Computed values

single In adatom at an A step (with a square microfacet) of Ir(111); r2SCAN+rVV10 (remark: this method missed its lab check on metal adatoms); adsorption energy of the adatom attached to the step from the lower terrace, free-atom reference (negative = bound) -4.910 eV
a-InGaZnO (In:Ga:Zn = 5:1:6), Zn atom (bonded to 4 O; 3.21 Å from the defect) at interstitial H (charge -1; as H on metal; nearest metals Zn at 1.7 Å, Zn at 1.8 Å, Zn at 2.9 Å, Zn at 2.9 Å and In at 3.1 Å); HSE06 on r2SCAN geometries (remark: such values missed their lab check; a learned potential made the glass; usually not the lowest form at this charge); ⁶⁷Zn quadrupolar coupling constant C_Q 23.8 MHz
reaction Hf(MeCp)2* → Hf(cyclo[C(CH2)CHCHCHCH])(MeCp)* + H* on Si-terminated HfSi(210) (axes b < c < a); harmonic transition-state theory on optB88-vdW//rev-vdW-DF2 (remark: the same calculation in rev-vdW-DF2 missed its lab check on barriers; the barrier may be too low, as DFT didn't follow the whole path); base-10 logarithm of the forward reaction rate constant in s⁻¹ at 200 °C 3.9; base-10 logarithm of the forward reaction rate constant in s⁻¹ at 300 °C 5.5; base-10 logarithm of the forward reaction rate constant in s⁻¹ at 400 °C 6.6
a-InGaZnO (In:Ga:Zn = 3:1:1), In atom (bonded to 6 O; 3.98 Å from the defect) at an O vacancy (charge 0; the missing O was bonded to 1 In and 2 Ga; nearest metals In at 1.4 Å, Ga at 1.8 Å, Ga at 2.3 Å, In at 3.5 Å and In at 3.5 Å); LAK on r2SCAN geometries (remark: such values missed their lab check, which had only other elements; a learned potential made the glass; it may ionize in a larger cell); ¹¹⁵In C_Q -167 MHz
NiF2(110), reaction Ni(NH3)* + 2 F* → Ni vacancy + NiF2(NH3)(g) at a top Ni atom (originally bonded to 5 F), 1.20 nm² cell; ωB97M-V//r2SCAN+rVV10 (remark: not checked against measurements); desorption energy of the volatile etch product 6.10 eV
O-precovered Mo(110) (11.4 O per nm²) with adsorbed Mo(CH₂CHCHCH₂)₃, 1.75 nm² cell; rev-vdW-DF2 (remark: this method missed its lab check on clean surfaces; an adsorbed state may be short-lived; the layer has a lower arrangement that the search missed; it binds differently on the clean surface); ΔE_ads relative to the clean surface (positive = weaker adsorption) 4.62 eV
an extra Mo atom in hydrogenated amorphous carbon (a-C:H) with 36% H, mean over cells' lowest sites; r2SCAN+rVV10 on r2SCAN geometries (remark: not checked against measurements; the glass is a bond-switching model; an electronic state is unsure; inside a band); (+/0) defect level above the top of the valence band -0.20 eV
the reaction 2 Ru(Me-amd)2(CO)2(g) + Si3H8(g) → Ru2Si3(s) + 4 CH3NCCH2(g) + 4 HCN(g) + 4 CO(g) + 10 H2(g), Me-amd: N,N'-dimethylacetamidinate; optB88-vdW//rev-vdW-DF2 (remark: this method missed its lab check, putting depositions too far uphill); electronic energy of reaction 14.35 eV; ΔrG at 200 °C, pi = 1 bar for every gas -0.42 eV; ΔrG at 300 °C, pi = 1 bar for every gas -3.00 eV; ΔrG at 400 °C, pi = 1 bar for every gas -5.60 eV
ordered In₀.₂₅Al₀.₇₅P in P4̄3m, no. 215, interstitial Cr, an ordered alloy, with the pure elements as reservoirs; r2SCAN with HSE06 band edges (remark: a lower state may be missing; not checked against measurements); energy of defect formation with the Fermi level at the gap centre 1.38 eV; equilibrium charge state for a mid-gap Fermi level 1 e
2H-MoTe2 (P63/mmc) with V on 12.5% of the Mo sites (1.6×10²¹ cm⁻³), bulk layered crystal, periodic array of neutral dopants, at the undoped r2SCAN+rVV10 lattice, no spin-orbit coupling; TASK on r2SCAN+rVV10 geometries (remark: not checked against measurements; its carriers are neither clearly free nor bound; the valence band edge is ill-defined); calculated average minority-spin in-gap impurity band energy relative to the VBM 0.23 eV; calculated lower edge of the minority-spin impurity band in the gap relative to the VBM 0.14 eV; calculated upper limit of the minority-spin band of impurity gap states above the valence-band maximum (VBM) 0.36 eV; filling fraction of the minority-spin dopant-induced band in the bandgap 1 %; percentage vanadium character of the dopant-induced in-gap band in the minority spin channel 11 %; proportion of the impurity-induced minority-spin gap states on the vanadium atom's nearest neighbours 17 %
Σ = 5 (310) symmetric tilt boundary about [001] in fcc copper decorated with substitutional molybdenum, one Mo atom per 0.20 nm² of boundary, pulled along its normal at 0 K with the lateral lattice held, 40-site bicrystal 3.6 Å across at its narrowest with boundaries 12 Å apart; DFT-r2SCAN; largest atomic magnetic moment (at the highest normal stress) 2.6 μB
interstitial O in amorphous In-Ga-Zn oxide (In:Ga:Zn = 1:4:1), at a site where it rests at charge 0 as a peroxide ion, with O bonded to Ga at 1.94 Å, In at 2.22 Å, and O bonded to Ga at 1.93 Å, Ga at 2.27 Å; DD-PBE0 (remark: a learned potential made the glass; not checked against measurements, and a related check on crystals missed; one site in one model); (0/2-) defect level below the bottom of the conduction band 2.19 eV; (0/2-) defect level above the top of the valence band 2.04 eV
subsurface interstitial N under the ferromagnetic Ni(111) surface, 2.1 N atoms/nm², most stable site up to 2.15 Å deep; BEEF-vdW on rescaled rev-vdW-DF2 geometries (remark: the same calculation in rev-vdW-DF2 missed its lab check on pure metals); solution energy of nitrogen with respect to gaseous NH₃ less 3/2 H₂ (exothermic negative) 1.51 eV; E_rel with respect to N_ads 0.67 eV
H-terminated Si₀.₅Ge₀.₅(100)-(2×1) with one H per dimer atom, etch step (*Ge)GeH3 → *GeH + GeH2(g) (GeH2 leaving; once the site has reacted with 2 H2), 1.22 nm² cell; HSE06-D3(BJ)//r2SCAN+rVV10 (remark: its k-points omit Γ, so the gap may be too wide; one random arrangement of the alloy; the saddle covers only part of the step); calculated gap between the highest occupied and lowest unoccupied levels of the thin slab at the TS, including surface states 2.15 eV
Zn_Ga substituent at a Ga dangling-bond site with three N back-bonds near the Si₃N₄/polar-Al₀.₂₅Ga₀.₇₅N interfaces, 0.6 Å into the Al0.25Ga0.75N from interface 1, the metal face, (0001), of Al0.25Ga0.75N against Si3N4; HISS (remark: one site in one model; shallow levels aren't counted); defect charge q stable over the whole Al₀.₂₅Ga₀.₇₅N bandgap 0.00 e
clean GaN(101̄0), Cl atom (in Cl2HSi; bonded to Si, and to Ga of the surface) of reacted SiHCl3 (split into Cl2HSi (on Ga and N) and Cl (on Ga)), coverage 1.01 per nm²; HSE06 ΔSCF on r2SCAN+rVV10 geometries (remark: its lab check passed, but had no case like this; other products may be lower); binding energy Eb of the chlorine 2p3/2 level with respect to the vacuum level of the surface without adsorbates (calibrated to one measured line) 205.27 eV
Si(100)-(2×1), with one H on each dimer atom, etch step (*Si)2(*SiH)SiH + H2O(g) + H2O(g) → (*Si)2SiH(OH) + *SiH2 + H2O(g) (H2O breaking the Si-Si dimer bond, with a second H2O as the proton's relay), 1.18 nm² cell; HSE06-D3(BJ)//r2SCAN+rVV10 (remark: r2SCAN+rVV10 missed its lab check on barriers); intrinsic activation energy (relative to the adsorbed reactant) 1.23 eV; overall activation energy with desorption included, taken as the largest climb from any state to a later one 1.23 eV
2H-MoS2 (P63/mmc) with Zr on 12.5% of the Mo sites (2.3×10²¹ cm⁻³), bulk layered crystal, periodic array of neutral dopants, at the undoped r2SCAN+rVV10 lattice, no spin-orbit coupling; HSE06 on r2SCAN+rVV10 geometries (remark: not checked against measurements; its carriers are neither clearly free nor bound; the valence band edge is ill-defined); energy of the lowest VBM-derived level in the doped crystal relative to the undoped VBM -0.690 eV; Bloch spectral weight of the lowest level of the split VBM 19 %; doping-induced shift of the second-lowest VBM-derived level 0.534 eV; second-lowest-sublevel spectral weight of the split valence band edge Ev 77 %
perovskite SrTiO₃ with 2 Sr replaced by Pb in a supercell of 8 formula units, one quasi-random cell, stress-free, space group Pm, pseudocubic axes a ≤ b ≤ c; DFT (LDA) (remark: the same calculation in PBEsol on the r2SCAN+rVV10 structure missed its lab check); optical relative permittivity parallel to a 6.70; electronic dielectric constant ε∞ along b 6.61; optical dielectric constant along the c axis 6.51
reaction SiH3N(CH3)2* → N(CH3)2* + SiH3* on Ru/Si-terminated CsCl-type RuSi(110) precovered with 4.1 N(CH3)2 per nm², 0.97 nm² cell; harmonic transition-state theory on RPBE//rev-vdW-DF2 (remark: the saddle has no imaginary mode on a rigid slab; the surface itself rearranges; the layer rearranges into a higher form than its reference, and a lower one may exist; may be too fast, as any rise to the separated fragments isn't counted; further bonds break past the saddle); log10(reaction probability per collision from the gas) at 300 °C, site blocking by the layer ignored -33.2
isolated system of one neutral rhenium atom and one neutral iridium atom, lowest electronic state found, relative to the separate atoms; scalar-relativistic ωB97M-V (remark: not checked against measurements; lacks spin-orbit coupling, which matters here); interaction energy ΔE_int at 1.8 Å 1.315 eV; interaction energy ΔE_int at 2 Å -1.474 eV
reaction Ti(N(CH3)2)2Cl2* + SiI3* → Ti(N(CH3)2)2Cl* + SiClI3* on Si-terminated C49-TiSi2(021) (axes a < c < b); harmonic transition-state theory on r2SCAN+rVV10//rev-vdW-DF2 (remark: the same calculation in rev-vdW-DF2 missed its lab check on barriers; the surface itself rearranges; an adsorbate has partly split; further bonds break past the saddle); log10 of the forward rate constant in s⁻¹ at 200 °C, per site at unit coverages 0.1; log10 of the forward rate constant in s⁻¹ at 300 °C, per site at unit coverages 2.5; log10 of the forward rate constant in s⁻¹ at 400 °C, per site at unit coverages 4.2
the gas-phase ligand exchange Al(C2H5)2F + Zn(C2H5)2 → Al(C2H5)3 + Zn(C2H5)F; PBE0-D3(BJ)//ωB97X-D3(BJ) (remark: not checked against measurements); molar reaction enthalpy ΔrH at T = 298 K 83.9 kJ/mol
HfN in Fm3̄m, no. 225, in tension along [111], other stresses relaxed; DFT-r2SCAN; length of the most stretched Hf–N bond at 0% tensile strain 2.261 Å; length of the most stretched Hf–N bond at 1% tensile strain 2.264 Å; length of the most stretched Hf–N bond at 2.5% tensile strain 2.269 Å; length of the most stretched Hf–N bond at 5% tensile strain 2.279 Å; length of the most stretched Hf–N bond at 7.5% tensile strain 2.290 Å; length of the most stretched Hf–N bond at 10% tensile strain 2.302 Å